First-principles data

Q: What does rev-vdW-DF2 give for LuIn₃ (Pm3̄m)?
A: The mean Fermi velocity ⟨vF⟩ is 7.949 10⁵ m/s, the Voigt–Reuss–Hill shear modulus is 24.39 GPa, the Hill Young's modulus EH is 64.02 GPa, the second-order elastic constant C11 is 84.80 GPa, the second-order elastic constant C12 is 42.88 GPa and the second-order elastic constant C44 is 26.99 GPa.

Q: What does AM05 give for CsCl-type VMn (+1.8% shear strain between [001] and [110])?
A: The mean Fermi velocity ⟨vF⟩ is 4.973 10⁵ m/s.

Q: What does GGA-PBE give for Sn₂CdIn (Fm3̄m) (remark: doubtful)?
A: The mean Fermi velocity ⟨vF⟩ is 8.835 10⁵ m/s.

Task: estimate the GGA-PBEsol result for VTaSi₂ (Cmmm) (on the lattice of HfTaSi2).
Answer: mean Fermi velocity ⟨vF⟩ 4.547 10⁵ m/s

Experiment gives Ru2FeSi (Fm-3m) an ordered moment of 3.7 μB (Heusler, L21/B2, for Fe, 4.2 K).
Task: estimate the r2SCAN meta-GGA result for Heusler Ru₂FeSi.
Answer: mean Fermi velocity ⟨vF⟩ 4.141 10⁵ m/s, spin polarisation in the vicinity of the Fermi level 74.30 % and maximum spin magnetic moment on a single atom 3.190 Bohr magnetons

Task: estimate the GGA-PBEsol result for Pt₂ZnAg (P4/mmm) (-3% biaxial strain in the (001) plane, other dimensions held) (remark: doubtful).
Answer: mean Fermi velocity ⟨vF⟩ 5.243 10⁵ m/s

Q: What does DFT-LDA give for GaBNP (P-6m2)?
A: The mean Fermi velocity ⟨vF⟩ is 2.912 10⁵ m/s.

Task: estimate the optB86b-vdW result for AuGaSeTe (P4/mmm).
Answer: mean Fermi velocity ⟨vF⟩ 7.077 10⁵ m/s

Q: What does DFT-LDA give for WMoNi₂ (Pmm2) (+1.6% biaxial strain in the (100) plane, other dimensions held) (remark: doubtful)?
A: The mean Fermi velocity ⟨vF⟩ is 3.231 10⁵ m/s.

Task: estimate the PW91 result for CsCl-type AuMg (remark: doubtful).
Answer: mean Fermi velocity ⟨vF⟩ 13.09 10⁵ m/s

Q: What does GGA-PBE give for L11 CuPt (R3̄m)?
A: The mean Fermi velocity ⟨vF⟩ is 7.351 10⁵ m/s.

Q: What does MS2 give for SnCdSe₂ (P4/mmm) (-1.2% uniaxial strain along [001]) (remark: doubtful)?
A: The mean Fermi velocity ⟨vF⟩ is 6.926 10⁵ m/s.

Task: estimate the GGA-PBEsol result for fcc magnesium (remark: doubtful).
Answer: mean Fermi velocity ⟨vF⟩ 10.86 10⁵ m/s

Q: What does SCAN give for Ti₂PtCo (P4/mmm) (remark: doubtful)?
A: The mean Fermi velocity ⟨vF⟩ is 3.199 10⁵ m/s.

Task: estimate the PW91 result for NbN (niobium nitride) (Fm3̄m).
Answer: mean Fermi velocity ⟨vF⟩ 8.583 10⁵ m/s

Task: estimate the GGA-PBE result for PbSiGe₂ (P3m1) (+3.6% shear strain between [11-20] and [1-100]).
Answer: mean Fermi velocity ⟨vF⟩ 3.736 10⁵ m/s, ΔE vs. the undeformed cell 3.014 meV/atom and shear stress τ 0.992 GPa